Computed values

The reaction Si-CH3 + CH3OH → Si-OCH3 + CH4 of one molecule with one Si-CH3 bond in organosilicate glass (SiCOH) with CH3/Si = 2/3 (Si$_{27}$C$_{18}$O$_{45}$H$_{54}$ model) (at one 1.83 Å bond picked as typical, with the attacked Si bonded to 3 O and 1 C, and the leaving C to 3 H and 1 Si at angles of 109°, 111° and 112° to the bond) was studied in r2SCAN+rVV10 (remark: the glass is a bond-switching model), where its zero-point correction ΔE$_{ZPE}$ for the intact molecule adjacent to the bond before reaction (vs. isolated molecule and pristine glass) equals 0.07 eV, its ΔZPE‡ relative to the separated gas molecule and glass host equals -0.06 eV and its zero-point vibrational energy correction to ΔE$_{rxn}$ (from the separated molecule and glass, by-product taken out to the gas phase) equals -0.01 eV.
The reaction Si-O + H2O → Si-OH + H-O of one molecule with one Si-O bond in amorphous silicon oxycarbide with 9% C and no H (modelled as Si42C10O64) (at one 1.63 Å bond picked as typical, with the attacked Si bonded to 3 O and 1 C, and the leaving O to 2 Si at an angle of 139° to the bond) was studied in r2SCAN+rVV10 (remark: the glass is a bond-switching model; other bonds change too), where its zero-point correction ΔE$_{ZPE}$ for the intact molecule adjacent to the bond before reaction (vs. isolated molecule and pristine glass) equals 0.16 eV and its reaction-energy zero-point correction ΔZPE (free gas and pristine glass as reference) equals 0.12 eV.
The reaction Al-O + HCl → Al-Cl + H-O of one molecule with one Al-O bond in amorphous-phase Al$_2$O$_3$ (at one 1.77 Å bond picked for a low transition state, with the attacked Al bonded to 4 O, and the leaving O to 3 Al at angles of 91° and 138° to the bond) was studied in r2SCAN+rVV10 (remark: a learned potential made the glass; other bonds change too), where its zero-point correction ΔE$_{ZPE}$ for the intact molecule adjacent to the bond before reaction (vs. isolated molecule and pristine glass) equals 0.07 eV.
The reaction Si-O + H2O → Si-OH + H-O of one molecule with one Si-O bond in amorphous-phase Zn$_2$SiO$_4$ (at one 1.6 Å bond picked for a low transition state, with the attacked Si bonded to 4 O, and the leaving O to 1 Si and 1 Zn at an angle of 109° to the bond) was studied in r2SCAN+rVV10 (remark: a learned potential made the glass; other bonds change too), where its zero-point correction ΔE$_{ZPE}$ for the intact molecule adjacent to the bond before reaction (vs. isolated molecule and pristine glass) equals 0.12 eV and its reaction-energy zero-point correction ΔZPE (free gas and pristine glass as reference) equals 0.12 eV.
Within r2SCAN+rVV10, the reaction Si-CH3 + H2O → Si-OH + CH4 of one molecule with one Si-CH3 bond in a-SiCN:H with 39 at.% H (modeled as Si$_{36}$N$_{22}$C$_{28}$H$_{54}$) (at one 1.87 Å bond picked as typical, with the attacked Si bonded to 1 H and 3 C, and the leaving C to 3 H and 1 Si at angles of 105°, 113° and 114° to the bond) (remark: the glass is a bond-switching model) is found to have a zero-point correction ΔE$_{ZPE}$ for the intact molecule adjacent to the bond before reaction (vs. isolated molecule and pristine glass) of 0.07 eV, a ΔZPE‡ relative to the separated gas molecule and glass host of -0.04 eV and a zero-point vibrational energy correction to ΔE$_{rxn}$ (from the separated molecule and glass, by-product taken out to the gas phase) of 0.03 eV.
The reaction Al-N + H2 → Al-H + H-N of one molecule with one Al-N bond in amorphous-phase AlN (at one 1.9 Å bond picked as typical, with the attacked Al bonded to 4 N, and the leaving N to 4 Al at angles of 112°, 116° and 121° to the bond) was studied in r2SCAN+rVV10 (remark: a learned potential made the glass), where its zero-point correction ΔE$_{ZPE}$ for the intact molecule adjacent to the bond before reaction (vs. isolated molecule and pristine glass) equals 0.19 eV.
The reaction Si-N + H2 → Si-H + H-N of one molecule with one Si-N bond in amorphous SiBCN (hydrogen content 8 at.%, cell composition Si$_{28}$B$_{24}$N$_{54}$C$_8$H$_{10}$) (at one 1.86 Å bond picked for a low transition state, with the attacked Si bonded to 3 N and 1 C, and the leaving N to 3 Si at angles of 107° and 119° to the bond) was studied in r2SCAN+rVV10 (remark: the glass is a bond-switching model; this glass's gap and easiest reactions may be those of defects), where its zero-point correction ΔE$_{ZPE}$ for the intact molecule adjacent to the bond before reaction (vs. isolated molecule and pristine glass) equals 0.10 eV, its ΔZPE‡ relative to the separated gas molecule and glass host equals 0.09 eV and its reaction-energy zero-point correction ΔZPE (free gas and pristine glass as reference) equals 0.28 eV.
The reaction B-O + NH3 → B-NH2 + H-O of one molecule with one B-O bond in BSG dielectric containing four boron atoms per 15 silicon atoms (represented by Si$_{30}$B$_8$O$_{72}$) (at one 1.37 Å bond picked for a low transition state, with the attacked B bonded to 3 O, and the leaving O to 1 B and 1 Si at an angle of 124° to the bond) was studied in r2SCAN+rVV10 (remark: the glass is a bond-switching model), where its zero-point correction ΔE$_{ZPE}$ for the intact molecule adjacent to the bond before reaction (vs. isolated molecule and pristine glass) equals 0.16 eV, its ΔZPE‡ relative to the separated gas molecule and glass host equals 0.03 eV and its reaction-energy zero-point correction ΔZPE (free gas and pristine glass as reference) equals 0.10 eV.
The reaction Si-C + H2 → Si-H + H-C of one molecule with one Si-C bond in hydrogenated amorphous silicon carbide (SiC:H) with 42% H (modelled as Si40C44H60) (at one 1.88 Å bond picked as typical, with the attacked Si bonded to 4 C, and the leaving C to 2 H and 2 Si at angles of 107°, 108° and 111° to the bond) was studied in r2SCAN+rVV10 (remark: the glass is a bond-switching model), where its zero-point correction ΔE$_{ZPE}$ for the intact molecule adjacent to the bond before reaction (vs. isolated molecule and pristine glass) equals 0.04 eV and its reaction-energy zero-point correction ΔZPE (free gas and pristine glass as reference) equals 0.29 eV.
The reaction Si-O + H2O → Si-OH + H-O of one molecule with one Si-O bond in amorphous-phase Na$_2$Si$_2$O$_5$ (at one 1.63 Å bond picked as typical, with the attacked Si bonded to 4 O, and the leaving O to 2 Si and 1 Na at angles of 117° and 122° to the bond) was studied in r2SCAN+rVV10 (remark: a learned potential made the glass; other bonds change too), where its zero-point correction ΔE$_{ZPE}$ for the intact molecule adjacent to the bond before reaction (vs. isolated molecule and pristine glass) equals 0.12 eV and its reaction-energy zero-point correction ΔZPE (free gas and pristine glass as reference) equals 0.06 eV.
The reaction Si-O + H2O → Si-OH + H-O of one molecule with one Si-O bond in amorphous-phase La$_2$Si$_2$O$_7$ (at one 1.61 Å bond picked for a low transition state, with the attacked Si bonded to 4 O, and the leaving O to 1 Si and 2 La at angles of 115° and 144° to the bond) was studied in r2SCAN+rVV10 (remark: a learned potential made the glass; other bonds change too), where its zero-point correction ΔE$_{ZPE}$ for the intact molecule adjacent to the bond before reaction (vs. isolated molecule and pristine glass) equals 0.11 eV.
The reaction Si-F + H2 → Si-H + HF of one molecule with one Si-F bond in amorphous fluorinated silicon oxide (SiOF) with 7 at.% fluorine (simulation cell Si$_{36}$F$_8$O$_{68}$) (at one 1.58 Å bond picked as typical, with the attacked Si bonded to F at 1.58, O at 1.61, O at 1.61 and O at 1.61 Å, and the leaving F to 1 Si) was studied in r2SCAN+rVV10 (remark: the glass is a bond-switching model), where its zero-point correction ΔE$_{ZPE}$ for the intact molecule adjacent to the bond before reaction (vs. isolated molecule and pristine glass) equals 0.04 eV, its ΔZPE‡ relative to the separated gas molecule and glass host equals 0.11 eV and its zero-point vibrational energy correction to ΔE$_{rxn}$ (from the separated molecule and glass, by-product taken out to the gas phase) equals 0.14 eV.